DFT results

a-InGaZnO (In:Ga:Zn = 2:1:3), In atom (neighbours O at 2.10, 2.12, 2.14, 2.15 and 2.20 Å; nearest metal Zn at 3.04 Å), defect-free, melt-quenched sample 2
functional: r²SCAN
remark: not checked against measurements; a learned potential made the glass
initial-state In 1s binding energy relative to the average for indium in the defect-free film: 0.32 eV

amorphous Ga2O3, O vacancy holding one H (charge 0; as H on metal; the missing O was bonded to 3 Ga; nearest metals Ga at 1.9 Å, Ga at 2.0 Å, Ga at 3.0 Å, Ga at 3.0 Å and Ga at 3.0 Å)
functional: r²SCAN
remark: not checked against measurements; a learned potential made the glass; this form is never the stable one in HSE06
RMS field spread σ<sub>B</sub> of the whole In, Ga and H EPR hyperfine pattern about its center of gravity: 136.8 mT
standard deviation of the full EPR spectrum due to In, Ga and H hyperfine splittings excluding the largest-contributing nucleus: 9.4 mT
normalized participation ratio of the spin density (~180-atom cell): 0.026

AlN(10-10), with one NH2 on each top Al and one H on each top N, band of the rock of NH2 bonded to Al (3 modes per cell) at the reacting site after the step N-H* + MoO2Cl2 → N-MoO2Cl* + HCl, 0.9 nm² cell
functional: rev-vdW-DF2
remark: the product may have lower forms; less sure, as it couples to atoms that were held
intensity-weighted average harmonic wavenumber: 737 cm⁻¹

H2S adsorbed on bare zinc-blende ZnS(110), molecularly adsorbed at 0.82 per nm²
functional: r2SCAN+rVV10
adsorbate net charge from Bader analysis: 0.08 e
adsorbate-induced shift of the vacuum level: -0.25 eV